* Ag₄Cd₂SiGeS₈ (No. 6): OFR2 (remark: doubtful: it includes the strain energy of another functional's geometry) energy of mixing from Ag2CdSiS4 and Ag2CdGeS4 in the Pmn21 structure 0.493 meV/atom